Calculated properties

Zn₂NiCa₂ (C2/m) | r²SCAN | elastic stiffness constant C46 2.5 GPa